Mo2 Ta5 (0001) (R3̄m, no. 166), 19.5 Å thick film; DFT-PBEsol; surface energy 3.5 J/m2
C2 N2 Ti3 V1 (Cm, no. 8); DFT-PBEsol; bulk modulus 294 GPa